First-principles data

Q: What does HSE give for N on O's site next to interstitial H in α-quartz SiO2 (P3221) (charge -1, spin 1/2, about C1 symmetry, nucleus: O with 2 Si at 1.60 to 1.68 Å, 2.73 Å from the atom with the most spin) (remark: this charge is never the stable one)?
A: The local p-channel spin population (PAW-sphere projection) is 0.054 electrons.

Q: What does HSE give for a substitutional Co impurity at the Ga site in wurtzite gallium nitride (charge 0, spin 2, about Cs symmetry, nucleus: N with 3 Ga at 1.94 to 1.95 Å and 1 Co at 1.96 Å, 1.96 Å from the atom with the most spin, mean of 3 alike)?
A: The local p-channel spin population (PAW-sphere projection) is 0.122 electrons.

Task: estimate the HSE result for the complex formed by H in an interstitial position and H in an interstitial position in α-alumina (charge -1, spin 1/2, about C1 symmetry, nucleus: O with 4 Al at 1.86 to 2.11 Å and 1 H at 2.02 Å, 2.02 Å from the atom with the most spin) (remark: this charge is never the stable one).
Answer: local p-channel spin population (PAW-sphere projection) 0.049 electrons

Task: estimate the HSE result for a substitutional Ga impurity at the Si site in β-silicon nitride (charge 0, spin 1/2, about Cs symmetry, nucleus: N with 3 Si at 1.74 to 1.76 Å, 2.82 Å from the atom with the most spin, mean of 2 alike).
Answer: local p-channel spin population (PAW-sphere projection) 0.074 electrons